Zr2TiSiO8 [I-4m2, tetragonal], -2% biaxial strain in the (001) plane
functional: B3LYP
computed min. direct gap: 5.443 eV

VAl5 [R-3c, rhombohedral], +2% biaxial strain in the (0001) plane, other dimensions held
functional: DFT (PBEsol)
D(E) averaged from about 0.4 eV below to about 0.4 eV above EF: 0.390 states/eV per atom